{"compound": "BaLaBi", "space_group": "#139", "system": "neutral V_La, supercell size: 30 atoms", "method": "r²SCAN+SOC", "average DOS within approximately ±0.4 eV of the Fermi level [states/eV per atom]": 0.978}
{"compound": "Sc₃TlB", "space_group": "#221", "method": "optB88-vdW", "average DOS within approximately ±0.4 eV of the Fermi level [states/eV per atom]": 1.027}
{"compound": "U₂CoPtSn", "space_group": "#26", "method": "DFT-PBEsol", "average DOS within approximately ±0.4 eV of the Fermi level [states/eV per atom]": 2.068, "spin polarization ratio near the Fermi energy [%]": 53.48, "maximum site-projected spin moment [μB]": 1.490}
{"compound": "Y2PtGa8", "space_group": "P4/mmm", "method": "DFT-r2SCAN", "average DOS within approximately ±0.4 eV of the Fermi level [states/eV per atom]": 0.333}
{"compound": "TiRuFeAl", "space_group": "F-43m", "system": "Os substituting for Ru, 1 in 8", "method": "DFT-r2SCAN", "average DOS within approximately ±0.4 eV of the Fermi level [states/eV per atom]": 0.781, "spin polarization ratio near the Fermi energy [%]": -70.05, "net μ_spin per cell [μB]": 7.278, "maximum site-projected spin moment [μB]": 1.632}
{"compound": "Hf₃Co₄Ge₄", "space_group": "#71", "method": "DFT-HSE06", "average DOS within approximately ±0.4 eV of the Fermi level [states/eV per atom]": 0.382}
{"compound": "Fe₅PtPd₄", "space_group": "#123", "system": "Li_Pd (site 1 of 2), doped with 12.5% lithium", "method": "DFT-PBEsol", "average DOS within approximately ±0.4 eV of the Fermi level [states/eV per atom]": 0.762, "spin polarization ratio near the Fermi energy [%]": -53.85, "net μ_spin per cell [μB]": 31.57, "maximum site-projected spin moment [μB]": 2.931}
{"compound": "Y₁₀Sn₃As₃", "space_group": "#189", "system": "neutral Hᵢ, supercell size: 32 atoms", "method": "OFR2", "average DOS within approximately ±0.4 eV of the Fermi level [states/eV per atom]": 0.685}
{"compound": "TiNi₂Si₆", "space_group": "#164", "method": "DFT-PBEsol", "average DOS within approximately ±0.4 eV of the Fermi level [states/eV per atom]": 0.378}
{"compound": "TiCuSb", "space_group": "#139", "system": "neutral V_Cu, supercell size: 30 atoms", "method": "BEEF-vdW", "average DOS within approximately ±0.4 eV of the Fermi level [states/eV per atom]": 0.658}
{"compound": "TaWCr₂", "space_group": "#123", "method": "DFT-PBEsol", "average DOS within approximately ±0.4 eV of the Fermi level [states/eV per atom]": 0.609}
{"compound": "Pt3In2", "space_group": "P63/mmc", "system": "Pd substituting for Pt, 1 in 24", "method": "DFT-HSE06", "remark": "doubtful", "average DOS within approximately ±0.4 eV of the Fermi level [states/eV per atom]": 0.156}
{"compound": "Ca3Pt6PdB2", "space_group": "C2/m", "method": "MS-B86bl", "average DOS within approximately ±0.4 eV of the Fermi level [states/eV per atom]": 0.260}
{"compound": "CaPtSn", "space_group": "#157", "system": "As_Sn, 1 in every 9 substituted", "method": "DFT-PBEsol", "average DOS within approximately ±0.4 eV of the Fermi level [states/eV per atom]": 0.472}
{"compound": "ScZrGa₄", "space_group": "#44", "system": "Ta_Sc, doped with 25% tantalum", "method": "DFT-PBEsol", "average DOS within approximately ±0.4 eV of the Fermi level [states/eV per atom]": 0.322}
{"compound": "Sn₆Sb₂TeSe₃", "space_group": "#2", "method": "DFT-HSE06", "average DOS within approximately ±0.4 eV of the Fermi level [states/eV per atom]": 0.417}
{"compound": "BaNb₄O₆", "space_group": "#123", "system": "Ag_Nb (5-fold site), 1 in every 16 substituted", "method": "DFT-HSE06", "average DOS within approximately ±0.4 eV of the Fermi level [states/eV per atom]": 0.147}
{"compound": "TaNb₃Mo₄", "space_group": "#47", "method": "DFT-HSE06", "average DOS within approximately ±0.4 eV of the Fermi level [states/eV per atom]": 0.603}
{"compound": "WMo₂Ge₃Si₃", "space_group": "#8", "method": "DFT (LDA)", "average DOS within approximately ±0.4 eV of the Fermi level [states/eV per atom]": 0.187}
{"compound": "B19 TiPd", "space_group": "#51", "method": "DFT-HSE06", "average DOS within approximately ±0.4 eV of the Fermi level [states/eV per atom]": 0.772}
{"compound": "CaAg₂", "space_group": "#74", "system": "Zr_Ca, 1 in every 8 substituted", "method": "r²SCAN+SOC", "average DOS within approximately ±0.4 eV of the Fermi level [states/eV per atom]": 0.517}
{"compound": "AlB2-type scandium diboride", "system": "Sb_Sc, 1 in every 8 substituted", "method": "DFT-PBEsol", "average DOS within approximately ±0.4 eV of the Fermi level [states/eV per atom]": 0.300}
{"compound": "(110)-oriented platinum digermanide surface", "space_group": "#58", "system": "4.2 Å thick layer", "method": "WC", "average DOS within approximately ±0.4 eV of the Fermi level [states/eV per atom]": 0.766}
{"compound": "CrNbF6", "space_group": "P4/mmm", "method": "vdW-DF2", "average DOS within approximately ±0.4 eV of the Fermi level [states/eV per atom]": 0.371, "spin polarization ratio near the Fermi energy [%]": -34.04, "maximum site-projected spin moment [μB]": 3.014}